Simulation summary

TaN (P63/mmc) was studied in GGA-PBEsol, where its density of states within about 0.2 eV of the Fermi level equals 0.253 states/eV per atom and its mean Fermi velocity equals 4.896 10⁵ m/s.
Nb2TaCN2 (#187) ((0001)-plane biaxial strain: +4.5%, cell clamped out of plane) was studied in PET-MAD-S 1.6 (machine-learned potential), where its energy relative to the unstrained cell equals 87.02 meV/atom and its mean in-plane stress, positive in tension equals 25.79 GPa.